DFT-PBE run on tetragonal SmNi2Zn2 (#129) finished: formation energy from the elements = -0.32 eV per atom
MACE-MPA-0 (machine-learned potential) run on orthorhombic Ni3Fe (#59) finished: formation energy from the elements = -0.07 eV per atom
DFT (r2SCAN) run on tetragonal YSc2N3 (#139) finished: formation energy from the elements = -2.09 eV per atom
DFT (LDA) run on Ge5Si11 (Pm) (remark: doubtful: it includes the strain energy of another functional's geometry) finished: formation energy from the elements = 0.02 eV per atom